At the PBE level, a (10-10) film of ZrN (about 8 Å thick) shows an E_vac − EF of 3.93 eV. At the SCAN level, a (001)-oriented film of WSi2 (thickness of about 12 Å, with substitution of the outermost Si by Ge) shows an E_vac − EF of 4.65 eV.